Simulation summary

BHCl$_{2}$(ads) → BHCl(ads) + Cl(ads) on the Mo(321) surface
functional: rev-vdW-DF2
remark: this method missed its lab check
reaction barrier measured from the adsorbed reactant: 0.07 eV
E$_{a}$,app (from the gas-phase reactant): -2.45 eV

reaction cyclo[C(CHC)CHCHCHCH]* → CHCHCHC(CH)CHC* on Rh(111) precovered with 4.0 CO per nm², supercell area of 1.01 nm²
functional: RPBE//rev-vdW-DF2
reaction barrier measured from the adsorbed reactant: 1.26 eV
reverse activation barrier from the adsorbed product: 0.48 eV
difference in gas-referenced transition-state energy between the covered and clean surfaces (covered − clean): 0.02 eV

the reaction Al(EtCp)* → Al* + (EtCp)* on Al-terminated RuAl(100)
functional: optB88-vdW//rev-vdW-DF2
remark: the same calculation in rev-vdW-DF2 missed its lab check; DFT didn't follow the whole path
reaction barrier measured from the adsorbed reactant: 0.23 eV
E$_{a}$,app (from the gas-phase reactant): -0.80 eV

CFO(ads) → CO(ads) + F(ads) on the Ir(111) surface
functional: RPBE//rev-vdW-DF2
reaction barrier measured from the adsorbed reactant: 0.18 eV

the reaction AlF2* → AlF* + F* on Ru(0001)
functional: r²SCAN+rVV10//rev-vdW-DF2
remark: the same calculation in rev-vdW-DF2 missed its lab check
reaction barrier measured from the adsorbed reactant: 1.01 eV

formation of MoO$_{2}$(NH$_{2}$)* and Cl* from MoO$_{2}$(NH$_{2}$)Cl* on the Mo/N-terminated β-Mo$_{2}$N(001) slab
functional: rev-vdW-DF2
remark: this method missed its lab check; the program warned about an electronic state; the top lies below the separated reactants or products
reaction barrier measured from the adsorbed reactant: 0.44 eV

reaction Co(Cp)* → Co* + (Cp)* on Co/Si-terminated CoSi2(110)
functional: RPBE//rev-vdW-DF2
reaction barrier measured from the adsorbed reactant: 0.19 eV

reaction Ta(N(CH3)2)4* → Ta(N(CH3)2)3* + N(CH3)2* on N-terminated ε-TaN(10-11)
functional: optB88-vdW//rev-vdW-DF2
remark: the same calculation in rev-vdW-DF2 missed its lab check
reaction barrier measured from the adsorbed reactant: 0.03 eV

the reaction SiH3F* → SiH3* + F* on Ni/Si-terminated NiSi(111)
functional: rev-vdW-DF2
remark: this method missed its lab check
reaction barrier measured from the adsorbed reactant: 0.71 eV
E$_{a}$,app (from the gas-phase reactant): 0.40 eV

the reaction Ti(CH3)F3* → TiF3* + CH3* on Al-terminated γ-TiAl(110)
functional: r²SCAN+rVV10//rev-vdW-DF2
remark: the same calculation in rev-vdW-DF2 missed its lab check; the slab's lower magnetic state isn't used
reaction barrier measured from the adsorbed reactant: 1.10 eV

reaction SiH3N(CH3)2* → N(CH3)2* + SiH3* on Si/Ti-terminated C54-TiSi2(131) (axes a < b < c)
functional: r²SCAN+rVV10//rev-vdW-DF2
remark: the same calculation in rev-vdW-DF2 missed its lab check
reaction barrier measured from the adsorbed reactant: 0.13 eV
E$_{a}$,app (from the gas-phase reactant): -1.81 eV

reaction Ni(CH2CHCH2)(Cp)* → Ni(Cp)* + CH2CHCH2* on Ni(111)
functional: r²SCAN+rVV10//rev-vdW-DF2
remark: the same calculation in rev-vdW-DF2 missed its lab check; the path may rise further; only an estimate, as no saddle converged
reaction barrier measured from the adsorbed reactant: 0.60 eV
E$_{a}$,app (from the gas-phase reactant): -0.58 eV